Crystal	Case	Method	Remark	ΔSBH for electrons (positive = increase in effective work function) [eV]
oxygen vacancy in TiN(001)/m-HfO2(010)/TiN(001) stack with 7.5 extra O atoms per nm²	mixed Hf/Ti site (2 Hf, 1 Ti), 2.1 Å from the electrode's outermost plane at interface 2, 9.4×10¹³ cm⁻²	r2SCAN	one site in one model; includes a wider rearrangement of the stack; only its sign was checked against measurements	-0.11